Simulation summary

According to LDA, CoNiSi$_2$ (Pmm2) has a mean density of states in a window of roughly ±0.2 eV centred on E$_F$ of 0.483 states/eV per atom, an average electron speed at the Fermi level of 3.216 10⁵ m/s and a maximum site-projected spin moment of 0.073 μ_B.
At the RPBE level, HfSiO$_4$ (F$\bar{4}$3m) (remark: doubtful: it includes the strain energy of another functional's geometry) shows an E$_{form}$ of -3.0 eV atom⁻¹. When HfSiO4 (hafnon (zircon structure), I41/amd) is measured, the formation enthalpy is -2050.6 kJ/mol (298 K, drop solution calorimetry).
At the r2SCAN+rVV10 level, a sheet of Mo3Se4S2 shows an ionization potential (IP) of 5.7 eV.
At the CHGNet 0.3.0 (machine-learned potential) level, In2AsSb (P3m1) shows a volume of 33 Å³ per atom.
According to PBE, the (001) surface of PtPb4 (Ccce) (10.0 Å film) (remark: doubtful: it includes the strain energy of another functional's geometry) has a surface formation energy of 0.5 J/m^2.
According to MACE-MPA-0 (machine-learned potential), the CrB-type NiB (001) surface (film thickness 6.0 Å) has a surface formation energy of 2.7 J/m^2.
At the LDA level, Zr$_3$Si$_2$ (P4/mbm) (remark: doubtful: it includes the strain energy of another functional's geometry) shows an E$_{form}$ of -0.9 eV atom⁻¹. In the lab, it shows a formation enthalpy of -92 kcal/mol (tetragonal).
At the PBEsol level, a neutral selenium antisite on the germanium site in BaLiAgGeSe$_4$ (I$\bar{4}$) (32-atom cell, chemical potentials of the pure elements) shows a formation energy E$_f$ of 2.2 eV.
According to PBEsol+D3, tin replacing aluminum (next to 3 As and 1 Sb) in Al$_2$AsSb (R3m) (site fraction 1/14) (remark: doubtful: it includes the strain energy of another functional's geometry) has an energy of substitution of 0.9 eV.
At the PBE level, Sc$_2$AlGaO$_6$ (R3) shows a ρ of 4.446 g/cm^3, a mean nearest-neighbor separation of 1.955 Å, a unit cell dimension a of 5.171 Å, a length of lattice vector c of 13.68 Å, an Al–neighbour distance averaged over the 6 closest atoms of 1.953 Å and a Ga–neighbour distance averaged over the 6 closest atoms of 2.046 Å.
According to PBE+D3(BJ), 2H-SnS2 (P-3m1) has a computed bandgap energy of 1.2 eV. In the lab, SnS2 (P-3m1) shows a band gap of 2.28 eV (single crystal, p-type, halogen-free vapor transport, 5% excess sulfur).
At the PBEsol level, Re$_2$Ni$_4$GaAl (C2/m) shows a volume of 12 Å³ per atom.
According to PBEsol+D3, an isolated sheet of InGaSe$_2$ (remark: doubtful) has a direction-averaged hole mass m$_h$ (harmonic mean) of 2.815 mₑ.
At the PBE level, a neutral Se vacancy in HgZnSSe (R3m) (28-atom cell, from the pure elements) shows a formation energy E$_f$ of 1.7 eV.
According to r2SCAN+D3(BJ), WHf3Se8 (Pmm2) has a mean density of states in a window of roughly ±0.4 eV centred on E$_F$ of 0.327 states/eV per atom.
At the GFN1-xTB (tight binding) level, a neutral C vacancy in SiC (I-4m2) (under -1.2% of biaxial strain in the (001) plane, 32-atom cell) shows a computed E$_{gap}$ (HOMO-LUMO) of 1.069 eV.
According to PW91, the rutile HfO$_2$ (001) surface (film thickness 8.1 Å) (remark: doubtful: it includes the strain energy of another functional's geometry) has a surface formation energy of 2.0 J/m^2.
At the r2SCAN+rVV10 level, NbWS$_4$ (Cm) (remark: doubtful: it includes the strain energy of another functional's geometry) shows an E$_{form}$ of -1.1 eV atom⁻¹.
According to PBEsol, the (11-20) surface of PbCdSnTe3 (P3m1) (6.6 Å film) (remark: doubtful: the cell's symmetry or starting geometry may have kept it from a lower structure) has a surface formation energy of 0.4 J/m^2.
According to PBEsol, MgHfO3 (R3c) has a volume of 11 Å³ per atom.
At the PBEsol level, a neutral Fe vacancy (site 1 of 4) in MnFe6Co (Amm2) (32-atom cell, from the pure elements) shows a formation energy E$_f$ of 2.1 eV.
At the MACE-MPA-0 (machine-learned potential) level, a neutral carbon vacancy in Ti$_3$HfCN$_3$ (P4/mmm) (32-atom cell, chemical potentials of the pure elements) shows a formation energy E$_f$ of 1.5 eV.
At the HSE06 level, the MgZnO$_2$ (11$\bar{2}$0) surface (P3m1) (film thickness 8.2 Å) shows an EA of 3.1 eV.
According to PBE0@PBE, an isolated sheet of Cd$_2$I$_3$Cl has a computed bandgap energy of 3.9 eV.
According to PBE, orthorhombic SnF$_2$ (remark: doubtful: it includes the strain energy of another functional's geometry) has an E$_{form}$ of -2.2 eV atom⁻¹. In the lab, SnF2 (C2/c) shows a formation enthalpy of -648.5 kJ/mol (298.15 K).
According to PBE, BaNb$_2$O$_6$ (P$\bar{3}$1m) has a bulk modulus B$_0$ of 87 GPa.
According to LDA, a sheet of ZrSnSe4 (P2/m) (2 layers) has a mean density of states in a window of roughly ±0.2 eV centred on E$_F$ of 0.237 states/eV per atom.
At the PBE+D3(BJ) level, a sheet of WSTe (R3m) (3 layers) shows an energy of cleavage of 0.9 J/m^2.
According to PBE, a neutral selenium vacancy in hexagonal ZnSe (Se-rich case, periodic cell with 36 atoms) (remark: doubtful) has a formation energy E$_f$ of 3.4 eV.
At the PBE level, the (010) surface of LiCoF4 (P21/c) (7.2 Å film) (remark: not the ground state) shows an EA of 7.5 eV.
At the LDA level, the Ge$_3$C (10$\bar{1}$0) surface (P6$_3$mc) (film thickness 12.5 Å) shows a work function φ of 4.9 eV.
At the LDA level, phosphorus replacing sulfur (next to 2 Sn and 1 Zr) in ZrSnS$_4$ (P2/m) (25% P substitution) shows a computed E$_{gap}$ (HOMO-LUMO) of 0.000 eV.